Simulation summary

When InSb (indium antimonide) in P4/mmm is calculated with DFT-PBE (remark: doubtful), the average DOS within approximately ±0.2 eV of the Fermi level is 0.543 states/eV per atom and the ⟨v_F⟩ is 10.45 10⁵ m/s.
We ran DFT-r2SCAN on LiWRu2 in Fm-3m and found that its average DOS within approximately ±0.2 eV of the Fermi level is 0.677 states/eV per atom, its ⟨v_F⟩ is 4.225 10⁵ m/s, its isotropic shear modulus μ (Hill approximation) is 92.10 GPa, its Young's modulus E in the Hill approximation is 244.4 GPa, its second-order elastic constant C11 is 362.7 GPa and its second-order elastic constant C12 is 171.4 GPa.